Calculated properties

Crystal & Functional & Surface energy [J/m²] & Clearing potential [eV] & Distance to a phase boundary [eV] & Segregation energy [eV] \\
\hline
Ge in −3% strained Si(001) in the presence of Sb (Δμ = −0.31 eV) & r2SCAN & 0.686 & -0.983 & 0.67 & -0.0436 \\
Ge in +2% strained Si(001) in the presence of I (Δμ = −0.45 eV) & r2SCAN & 0.754 & -1.16 & 0.58 & -0.0270 \\